Calculated properties

We ran HSE06 hybrid DFT on a (010)-oriented surface of ordered Hg0.5Zn0.5Se0.5Te0.5 [No. 31] (8.7 Å slab) and found that its computed direct band gap is 1.691 eV.
We ran r2SCAN meta-GGA on a (001)-oriented surface of SnN2 (tin nitride) [No. 205] (10.2 Å slab) and found that its computed direct band gap is 0.941 eV.